At the DFT-PBEsol level, tetragonal Ir2AgP2Cl in #139 shows a modulus of rigidity (G) of 35 GPa and a Young's modulus of 96 GPa.
At the DFT-r2SCAN level, orthorhombic MgSeO3 in #62 shows a modulus of rigidity (G) of 62 GPa and a Young's modulus of 152 GPa.